DFT results

Within rev-vdW-DF2//r²SCAN+rVV10, the reaction Al* + F* + SiBr4(g) → AlBr* + SiFBr3(g) at a top Al atom (originally bonded to 2 O and 2 F) on F-covered amorphous Al2O3 (7.2 F atoms/nm²) (cell area 1.11 nm²) (remark: not checked against measurements; one patch of a glass that a learned potential made; the surface is metastable, as it has a lower form) is found to have a ligand uptake energy (negative = exothermic) of -0.22 eV.
Within r²SCAN+rVV10, a C atom (bonded to 3 H and O; C-O 1.40 Å; one of 2 alike) of intact adsorbed Hf(OMe)4 on Mo(110), with half a layer of O in threefold hollows (2×1) (coverage 0.89 per nm²) is found to have a length of the C–H bond of 1.09 Å and a vertical position with respect to the top non-H surface atom prior to adsorption of 3.3 Å.
Within ωB97M-V/C-PCM//B3LYP-D4 with no outer waters and a literature proton hydration energy, [Sn(OH)5(H2O)]⁻ = [Sn(OH)6]²⁻ + H⁺ (aqueous) (remark: the same calculation in ωB97M-V/SMD missed its lab check) is found to have a −log K_a at 25 °C of 13.9.
Within LAK, LiRhGa2 [Fm-3m] (remark: not checked against measurements) is found to have a resistivity–mean free path product, constant-λ approximation of 8.26 ×10⁻¹⁶ Ω m².
Rh single atom + V_S(top) in free-standing GaS monolayer was studied in rev-vdW-DF2 on r²SCAN+rVV10 geometries (remark: not checked against measurements; leaving the opening costs more), where its cross-layer diffusion barrier from the global-minimum site equals 3.68 eV.
Shear displacement of 1/2[1-10] across the (111) slip plane in nickel disilicide (NiSi2) [Fm-3m] (narrowly spaced planes, interplanar spacing 0.78 Å) was studied in RPBE on r²SCAN geometries (remark: not checked against measurements), where its unstable stacking fault energy γ_usf with relaxation only normal to the slip plane equals 1924 mJ/m².
The reaction MoOF4 → MoOF3* + F* on Cu2O(100) slab with 5.6 bridge-bonded OH per nm² (native Cu oxide model) (supercell area of 1.43 nm²) was studied in rev-vdW-DF2//r²SCAN+rVV10 (remark: r2SCAN+rVV10 missed its lab check on barriers; a lower path may exist), where its ΔE‡ relative to the separated reactants equals -0.19 eV.
Within ωB97M-V//PBE0-D3(BJ), the gas-phase reaction Al(Me-amd)(CH3)2 → AlH(CH3)2 + CH3NC(CH3)NCH2 (Me-amd: N,N'-dimethylacetamidinate) (remark: this method missed its lab check) is found to have a reaction enthalpy Δ_rH at T = 298 K of 315.8 kJ mol⁻¹.
the aqueous cleavage of the Si-N bond of Si(NH2)2(OH)-NHSiH3 (a cluster model of silicon nitride) by H3PO4 with H3O⁺ (3 further explicit waters, etchant at 1 mol/L, its parts already together, associative path) was studied in ωB97M-V/SMD//B3LYP-D4 (remark: this method missed its lab check), where its electronic energy of the reactant complex relative to the isolated reactants equals -99.7 kJ mol⁻¹, its electronic energy of TS1 (Si–O bond formation) relative to the isolated reactants equals -102.5 kJ mol⁻¹, its first-intermediate (adduct) electronic energy relative to the free reactants equals -177.6 kJ mol⁻¹, its electronic energy change from the isolated reactants to transition state 2 (hydrogen transfer) equals -128.9 kJ mol⁻¹, its electronic energy ΔE of intermediate 2 (adduct) referenced to the free reactants equals -156.6 kJ mol⁻¹ and its E_elec(TS3, H transfer) − ΣE_elec(isolated reactants) equals -133.0 kJ mol⁻¹.
Ge–Si bond oxidation by aqueous HO2⁻ in the Ge(OSiH3)(SiH3)2-SiH3 cluster model of native-oxide-covered SiGe (3 more waters included explicitly, 1 mol dm⁻³ etchant, oxidation proceeds stepwise) was studied in ωB97M-V/C-PCM//B3LYP-D4 (remark: this method missed its lab check; the change with temperature is unreliable; ωB97M-V's barriers for Ge and SiGe are far above those from measured etch rates), where its per-bond log10 TST rate (rate in s⁻¹) for 1 M etchant at T = 80 °C equals 7.5.
cadmium telluride (CdTe) [F-43m] (pure shear stress on the (111) plane in the [11-2] direction) was studied in r2SCAN, where its d(Cd–Te) of the most stretched bond at shear strain γ = 38.5% equals 2.905 Å, its d(Cd–Te) of the most stretched bond at shear strain γ = 42% equals 2.917 Å, its d(Cd–Te) of the most stretched bond at shear strain γ = 45.5% equals 2.932 Å, its d(Cd–Te) of the most stretched bond at shear strain γ = 49% equals 2.949 Å, its d(Cd–Te) of the most stretched bond at shear strain γ = 51.3% equals 2.960 Å and its d(Cd–Te) of the most stretched bond at shear strain γ = 52.5% equals 2.967 Å.
an initially adsorbate-free β-Ga2O3(010) surface in a rearranged configuration, with O atoms replaced at an areal density of 5.1 nm⁻², each by 2 Cl (cell area 1.37 nm²) was studied in RPBE//r²SCAN+rVV10 (remark: a rebuilt layer, which a real surface needn't reach), where its ΔE_vac vs. the unmodified surface (referenced to the potential deep in the slab) equals 0.26 eV.